Computed values

1. high-pressure δ-V2O5, Re substituting for vanadium (Re_V), substituted fraction x = 1/8: DFT (PBEsol) (remark: doubtful: the moment doesn't fit the electron count, so bands are partly filled on this k-mesh) total magnetic moment per cell 0.935 μB, maximum local spin moment 0.130 μB
2. InAl3AsSb3 [Cm]: DFT (PBEsol) longitudinal sound speed in the polycrystalline material 4.457 km/s, transverse elastic wave velocity in the polycrystal 2.476 km/s, θD from the mean sound velocity 268.3 K
3. rhombohedral Al9PtMo2 [R3], Ga substituting for Al (Ga_Al) (site 3 of 5), substituted fraction x = 1/36: PBEsol+DMFT highest long-lived on-site d-electron moment in the paramagnetic (PM) phase 0.215 μB, maximum instantaneous local moment of a d shell 1.773 μB
4. tetragonal AlIr2NbCa [I-4m2], Ge substituting for Al (Ge_Al), substituted fraction x = 1/5: OFR2 DOS within ~0.4 eV of EF 0.727 states/eV per atom
5. In2AlPAs2 [I-4m2], (100) surface, 4.2 Å film: DFT (PBEsol) surface energy per unit area 0.56 J/m^2
6. CdAs2 [P41212], neutral H interstitial, 24-atom cell, As-rich: DFT (PBEsol) (remark: doubtful) E_form 1.07 eV
7. tetragonal MoTi2Si2 [P4/mbm], neutral Ti-on-Mo antisite defect (Ti_Mo), supercell size: 40 atoms, reference: pure elements: PET-OMat-S (machine-learned potential) E_form -0.22 eV
8. ScAlO3 perovskite [Pnma], C substituting for O (site 1 of 2), 4.17% C: mBEEF computed HOMO-LUMO gap 0.995 eV
9. Ti5MoC6 [C2/m]: DFT (r2SCAN) computed bandgap energy 0.00 eV
10. LaYRu4 [F-43m], Mn substituting for Ru, 1 in 16: hybrid DFT (HSE06) (remark: doubtful: it includes the strain energy of another functional's geometry) substitutional energy -0.28 eV
11. tetragonal AgPt9Y2 [P4/mmm], neutral Y-on-Pt antisite defect (Y_Pt) (site 4 of 4), 24 atoms per supercell: HSE12s DOS within ~0.4 eV of EF 0.471 states/eV per atom
12. rhombohedral VAg3S3Se [R3m], Mg substituting for Ag (Mg_Ag), substituted fraction x = 1/12: GAM (remark: doubtful: it includes the strain energy of another functional's geometry) substitutional energy -1.49 eV
13. tetragonal PbSe2 [I4/mcm], vanadium substituting for Pb, dopant: V, 12.5%: hybrid DFT (HSE06) computed widest band gap in the vicinity of the Fermi level 0.414 eV, computed HOMO-LUMO gap 0.000 eV, total magnetic moment per cell 3 μB, maximum local spin moment 2.382 μB
14. CoNi2 [Immm], (001) surface, 14.7 Å film: HISS computed bandgap energy 0.00 eV
15. trigonal Ga2MoTa3C2 [P3m1], (11-20) surface plane, film 6.2 angstroms in thickness: hybrid DFT (HSE06) computed bandgap energy 0.00 eV
16. trigonal Al2In4P3As3 [P3m1], Si substituting for Al (Si_Al) (site 1 of 2), substituted fraction x = 1/8: r²SCAN+rVV10 (remark: doubtful: the moment doesn't fit the electron count, so bands are partly filled on this k-mesh) total magnetic moment per cell 0.556 μB, maximum local spin moment 0.117 μB
17. rhombohedral AlBN2 [R3m], (11-20) surface plane, film 7.1 angstroms in thickness: GW (G0W0 from r²SCAN) computed bandgap energy 4.16 eV
18. rhombohedral La8As3Se5 [R-3m], I substituting for Se (I_Se) (site 1 of 3), substituted fraction x = 1/10: r²SCAN+rVV10+SOC (remark: doubtful: it includes the strain energy of another functional's geometry) substitutional energy 1.93 eV
19. WMoAs2Br2 [P3m1], S substituting for Br (next to 3 Mo), 1 in 8: PBEsol+DMFT highest long-lived on-site d-electron moment in the paramagnetic (PM) phase 0.088 μB, maximum instantaneous local moment of a d shell 1.729 μB
20. Hf3Co2Ga4 [P-6], Sn substituting for Ga (9-fold site), 25% Sn: r²SCAN+rVV10 DOS within ~0.4 eV of EF 0.359 states/eV per atom
21. SrLa4Se5 [I4/mmm], (001) surface, 15.1 Å film: DFT (r2SCAN) mean NN distance 3.024 angstrom, separation of the film's two opposite outermost atomic planes 12.72 angstrom, minimum interatomic distance 2.962 angstrom
22. cubic Nb5Ta [F-43m]: optB88-vdW volume 19.0 Å³ per atom
23. rhombohedral Mo3Ta4 [R3m]: BEEF-vdW DOS within ~0.2 eV of EF 0.834 states/eV per atom
24. triclinic CoNa4O4 [P-1], neutral O vacancy (V_O) (site 3 of 4), 36 atoms per supercell: DFT (r2SCAN) (remark: not the ground state) total magnetic moment per cell 18 μB, maximum local spin moment 3.005 μB
25. monoclinic Sn3S4Se2 [C2/m]: r²SCAN+D3(BJ) lattice parameter a 19.29 angstrom, cell length b 3.717 angstrom, lattice constant c 6.071 angstrom, density 4.902 g/cm^3, mean NN distance 2.596 angstrom, ∠(a, c) of the conventional cell 90.45 degrees
26. Fe2MnGe, thin film exposing the (110) face, approximately 8 Å thick, with Co on the outermost Fe sites: DFT (r2SCAN) (remark: doubtful) workfunction 4.53 eV
27. Sc2AsSb [P63/mmc], Bi substituting for Sb, 1 in 8: BEEF-vdW (remark: doubtful) DOS within ~0.4 eV of EF 0.273 states/eV per atom
28. Ti4WAl2C3 [R3m], neutral W-on-Al antisite (next to 6 Al and 6 Ti), 40-atom cell, from the pure elements: DFT (r2SCAN) E_form 2.36 eV
29. orthorhombic VBaS3, (110) surface plane, film 17.2 angstroms in thickness: DFT (PBEsol) workfunction 3.45 eV
30. tetragonal Fe4ZrSi2 [P42/mnm]: DFT (r2SCAN) (remark: doubtful) formation enthalpy -0.39 eV atom⁻¹
31. tetragonal Al5CuTa2 [P4/mmm], neutral Cu vacancy (V_Cu), supercell size: 32 atoms, reference: pure elements: GAM E_form 2.75 eV
32. ScAlGa2Nb4O16 [P1]: DFT (r2SCAN) effective mass of electrons 1.99 m0